Calculated properties

| Compound | Case | Method | Remark | Result |
|---|---|---|---|---|
| W(110)/m-HfO$_2$(010)/W(110) (+5.6 O/nm²) | W atom (bonded to 10 W at 2.59 to 3.18 Å, 1 Si at 2.68 Å and 1 Hf at 3.34 Å; bonded to the added Si; in the electrode's outer plane) at Si on Hf's site (2.0 Å into the monoclinic HfO2(010) from the electrode's outer plane) in a stack | LAK ΔSCF on r2SCAN geometries | atoms' shifts narrowly missed their lab check; one small model of the interface; includes a wider rearrangement of the stack | W 4f7/2 CEBE (zero at E$_F$, scale calibrated to one measured line) 30.63 eV; W 4f core-level shift relative to the mean binding energy inside the defect-free electrode -0.53 eV |
| pristine W(110) | surface W atom (bonded to 10 W, and to Cl of the adsorbate; level with the adsorbate-free surface's top heavy atom; one of 6 alike) beside reacted InCl3 (split into In (on W) and 3 × Cl (on W)), areal coverage of 0.88 per square nanometer | PBEsol ΔSCF on r2SCAN+rVV10 geometries | its lab check passed, but had no case like this; other products may be lower | binding energy of the W 4f7/2 photoemission line (zero at the Fermi level, calibrated using one measured line) 31.23 eV; E$_B$(W 4f7/2) − E$_B$(substrate W 4f7/2) -0.16 eV |